First-principles data

| crystal | symmetry | case | method | remark | result |
|---|---|---|---|---|---|
| (010)-oriented monoclinic NbHf5C6 surface | C2/m, monoclinic | 9.8 Å thick | PBE | - | near-Fermi-level density of states (DOS, window half-width ≈ 0.2 eV) 0.334 states/eV per atom |
| (100)-oriented tetragonal Zr2N surface | P42/mnm, tetragonal | 13.4 Å thick | PBEsol | - | near-Fermi-level density of states (DOS, window half-width ≈ 0.2 eV) 0.808 states/eV per atom |
| orthorhombic LaLuTe6 | Amm2, orthorhombic | nanosheet, 1L | PBE+D3(BJ) | - | near-Fermi-level density of states (DOS, window half-width ≈ 0.2 eV) 0.232 states/eV per atom |
| (100)-oriented orthorhombic Co2Si surface | Pnma, orthorhombic | 9.8 Å thick | r²SCAN | - | near-Fermi-level density of states (DOS, window half-width ≈ 0.2 eV) 0.641 states/eV per atom; spin polarisation in the vicinity of the Fermi level -49.77 %; maximum local spin moment 1.740 μ_B |
| (100)-oriented monoclinic VTa surface | P21/m, monoclinic | 5.5 Å thick | RPBE | - | near-Fermi-level density of states (DOS, window half-width ≈ 0.2 eV) 1.396 states/eV per atom |
| (110)-oriented cubic PbFeRu2 surface | Fm-3m, cubic | 8.8 Å thick | PBEsol | - | near-Fermi-level density of states (DOS, window half-width ≈ 0.2 eV) 1.170 states/eV per atom; spin polarisation in the vicinity of the Fermi level 30.02 %; maximum local spin moment 2.886 μ_B |
| (101)-oriented tetragonal Ru2LaSi2 surface | I4/mmm, tetragonal | 11.7 Å thick | PBE | - | near-Fermi-level density of states (DOS, window half-width ≈ 0.2 eV) 0.650 states/eV per atom |
| tetragonal RuCoGeSi | P4mm, tetragonal | - | rev-vdW-DF2 | - | near-Fermi-level density of states (DOS, window half-width ≈ 0.2 eV) 0.682 states/eV per atom; avg. Fermi velocity vF 2.480 10⁵ m/s |
| (10-10)-oriented NiAs-type BiNi surface | P63/mmc, hexagonal | 14.2 Å thick | LDA | doubtful: the k-mesh, or the interpolation on it, may be too coarse | near-Fermi-level density of states (DOS, window half-width ≈ 0.2 eV) 0.741 states/eV per atom |
| orthorhombic PdPtGe2 | Pmn21, orthorhombic | - | PBE | - | near-Fermi-level density of states (DOS, window half-width ≈ 0.2 eV) 0.255 states/eV per atom |
| tetragonal NiCoHfSi2 | I-4m2, tetragonal | - | PBEsol | - | near-Fermi-level density of states (DOS, window half-width ≈ 0.2 eV) 0.705 states/eV per atom; spin polarisation in the vicinity of the Fermi level 5.35 %; maximum local spin moment 0.253 μ_B |
| KFe2As2 | I4/mmm | (101) surface, 3.6 Å film | PBE | doubtful | near-Fermi-level density of states (DOS, window half-width ≈ 0.2 eV) 0.663 states/eV per atom |